First-principles data

According to r²SCAN ΔSCF on r²SCAN+rVV10 geometries, a C atom (in C2H5Al; bonded to 2 H and Al) of the adsorbed product of the step O-AlMe2* + H → O-AlMe(CH2)* + H2 (earlier: AlMe3 monomer binds at O-H and loses Me as CH4) on α-cristobalite SiO2(101) surface with 4.9 single silanol groups per nm² (adsorbed at an areal density of 0.61/nm²) (remark: not checked against measurements; the product may have lower forms; less sure, as electrons probably drifted into a level that the hole pulls down; about the mean of a spin-split line) has a C 1s binding energy shift relative to C bonded to 3 H and Al in gas-phase trimethylaluminum of 0.29 eV and a final-state (screening) part of the C 1s shift (relative to C bonded to 3 H and Al in gaseous AlMe3) of -0.70 eV.